Within r²SCAN+SOC, a neutral vacant C site (VC) (site 2 of 2) in MoY₃C₃ (Cmcm) (28-atom cell) is found to have a density of states within about 0.4 eV of the Fermi energy of 0.527 states/eV per atom.